DFT results

| Formula | Symmetry | Case | Theory | ¹⁴N nuclear quadrupole coupling constant [MHz] | Voronoi spin population of the atom [electrons] |
|---|---|---|---|---|---|
| wurtzite AlN | P63mc | Mg on Al's site next to Zn on Al's site, charge -1, spin 1/2, about Cs symmetry, nucleus: N with 3 Al at 1.85 to 1.86 Å and 1 Mg at 2.07 Å, 3.15 Å from the atom with the most spin | r2SCAN on HSE06 geometries | -0.31 | 0.068 |